Computed values

RPBE run on N solute at the Σ5(001) twist GB in bcc Mo, solute coverage of 1.01 nm⁻² (remark: the same calculation in r2SCAN missed its lab check) finished: segregation energy from its most stable site in bulk Mo (negative if bound) (most stable site) = -2.43 eV